r²SCAN run on Ti4InGeN2 (P-6m2), O substituting for N, 1 in 8 finished: energy of substitution = -0.91 eV